w-aluminum nitride, defect pair of an Y substitutional on Al and a Be substitutional on Al (Y(Al)–Be(Al)), net charge -1 e | r2SCAN (remark: such values missed their lab check) | initial-state ΔBE(N 1s) vs. defect-free crystal (single atom at r = 1.3 Å from defect center): -1.42 eV | initial-state ΔBE(N 1s) vs. defect-free crystal (single atom at r = 1.9 Å from defect center): -0.46 eV | ΔEB(N 1s) relative to the perfect crystal (initial state, mean of 2 atoms 2.8 Å from the defect centre): -0.99 eV | ΔEB(N 1s) relative to the perfect crystal (initial state, mean of 2 atoms 2.9 Å from the defect centre): -0.90 eV | initial-state ΔBE(N 1s) vs. defect-free crystal (single atom at r = 3.5 Å from defect center): -0.66 eV